Calculated properties

According to r²SCAN, tetragonal barium praseodymium zinc oxide BaPr₂ZnO₅ (I4/mcm) has a bulk modulus of 125 GPa.
According to r²SCAN, trigonal lanthanum scandium platinum silicide LaScPt₂Si₂ (P-3m1) has a bulk modulus of 131 GPa.
According to r²SCAN, Ca2Au3Ga4Al (P-4m2) has a bulk modulus of 82 GPa.
According to r²SCAN, monoclinic scandium magnesium nitride Sc₃MgN (P2₁/m) has a bulk modulus of 72 GPa.
According to r²SCAN, trigonal Y-Mg-Al compound Y₃Mg₂Al (P-3m1) has a bulk modulus of 52 GPa.
At the r²SCAN level, La2MgSnO6 (P21/c) shows a bulk modulus of 148 GPa.
According to r²SCAN, rhombohedral magnesium iridium silicide MgIr₃Si₇ (R-3c) has a bulk modulus of 183 GPa.
At the r²SCAN+U level, BaTm2NiO5 (Immm) shows a bulk modulus of 154 GPa.
According to r²SCAN, rhombohedral barium ruthenium oxide BaRuO₅ (R-3c) has a bulk modulus of 36 GPa.
At the r²SCAN+U level, orthorhombic bismuth iron iridium oxide Bi₂FeIrO₈ (Cmmm) shows a bulk modulus of 147 GPa.
According to r²SCAN, CaLa2Ag6 (P6/mmm) has a bulk modulus of 54 GPa.
According to r²SCAN, hexagonal Gd-Cu-Pb compound GdCuPb (P6₃mc) has a bulk modulus of 75 GPa.
According to r²SCAN, rhombohedral Ca3SiO5 (R3m) has a bulk modulus of 108 GPa.
According to r²SCAN+U+rVV10, monoclinic C₂H₉Cl₂NNiO₄ (P2₁) has a bulk modulus of 31 GPa.
At the r²SCAN+rVV10 level, monoclinic KAuBr₂Cl₂ (C2/c) shows a bulk modulus of 17 GPa.
According to r²SCAN, tetragonal Li-Rh-Sn compound LiRhSn₄ (I4/mcm) has a bulk modulus of 71 GPa.